First-principles data

Mo6GaAl (space group Pm-3), Cd substituting for Ga, 1 in 4
functional: GGA-PBEsol
substitution energy: 2.1 eV

Mg6GaSb (space group Pmm2), Bi substituting for Sb, 1 in 4
functional: GGA-PBEsol
substitution energy: 0.2 eV

Hf₃Ti₃C₂N₄ (space group Cm, monoclinic), lead incorporated on the titanium sublattice (next to 1 C and 5 N), 1 in every 9 substituted
functional: r²SCAN
substitution energy: 7.6 eV

AuIn2 (space group Fm-3m), Cd substituting for In, 1 in 16
functional: r²SCAN
substitution energy: 0.1 eV

VNbAs₂Cl₂ (space group P2/m, monoclinic), ruthenium incorporated on the niobium sublattice, 1 in every 4 substituted
functional: r²SCAN
remark: doubtful: it includes the strain energy of another functional's geometry
substitution energy: 2.5 eV

RbFe₂As₂ (space group I4/mmm, tetragonal), potassium incorporated on the rubidium sublattice, 1 in every 5 substituted
functional: GGA-PBEsol
substitution energy: 0.0 eV

ordered In₀.₅Ga₁.₅O₃ (space group Cm, monoclinic), nitrogen incorporated on the oxygen sublattice (site 6 of 6), 1 in every 18 substituted
functional: GGA-PBE
substitution energy: 4.4 eV

InAlPAs (space group R3m, rhombohedral), tin incorporated on the indium sublattice, 1 in every 7 substituted
functional: revTPSS
remark: doubtful: it includes the strain energy of another functional's geometry
substitution energy: 1.0 eV

indium fluoride (InF₃) (space group R-3c, rhombohedral), tin incorporated on the indium sublattice, 1 in every 8 substituted
functional: GGA-PBE
substitution energy: 1.1 eV

TaNb3N4 (space group P-6m2), Hf substituting for Nb, 1 in 9
functional: GGA-PBEsol
remark: doubtful
substitution energy: -0.4 eV

hexagonal diamond (carbon), substitutional arsenic, 1 in every 48 substituted
functional: PBE+D3
remark: doubtful: it includes the strain energy of another functional's geometry
substitution energy: 9.6 eV

2H-WS2 (space group P63/mmc), As substituting for S, under +2.4% of biaxial strain in the (0001) plane, 1 in 16
functional: r²SCAN+rVV10
remark: doubtful: it includes the strain energy of another functional's geometry
substitution energy: 2.1 eV

ordered Si₀.₅Ge₀.₅ (space group Pm, monoclinic), aluminum incorporated on the silicon sublattice (site 4 of 4), 1 in every 16 substituted
functional: DFT-LDA
substitution energy: 0.5 eV

ordered Mg₀.₄Zn₀.₆S (space group R3m, rhombohedral), indium incorporated on the magnesium sublattice (site 2 of 2), 1 in every 8 substituted
functional: GGA-PBEsol
substitution energy: 2.9 eV

In₄Ga₃P₆As (space group Cm, monoclinic), selenium incorporated on the phosphorus sublattice (site 5 of 6), 1 in every 12 substituted
functional: PBE+D3(BJ)
remark: doubtful: it includes the strain energy of another functional's geometry
substitution energy: 0.2 eV

NbWMo2Se8 (space group P-6m2), S substituting for Se (site 4 of 4), 1 in 24
functional: PET-OMat-S (machine-learned potential)
remark: doubtful: it includes the strain energy of another functional's geometry
substitution energy: -0.4 eV